First-principles data

[HSE06 hybrid DFT] an O vacancy with added H near the interface of orthorhombic HfO2(100) on amorphous SiO2, 0.3 Å into the orthorhombic HfO2 from interface 1 (remark: one site in one model; the passivant doesn't stay bonded at the defect; its depth differs with its charge): net spin magnetic moment in charge state 0 = 1 Bohr magnetons, length of the shortest bond formed by the H atom, with O, charge state 0 = 0.961 angstrom, q_IAO(H), charge state 0 = 0.42 e, highest Hirshfeld atomic spin density, on Si, q = 0 = 0.40 Bohr magnetons